Ca/W co-substituted Hf$_{0.5}$Zr$_{0.5}$O$_{2}$ (monoclinic, P21/c) with cation fractions of 3.12% and 3.12%, respectively (stress-free, one quasi-random Hf15Zr15CaWO64 cell) was studied in r2SCAN+rVV10, where its average Bader charge of Ca equals 1.57 e, its average Bader charge of Hf equals 2.72 e, its average Bader charge of Zr equals 2.68 e, its average Bader charge of W equals 3.13 e and its average Bader charge of O equals -1.34 e.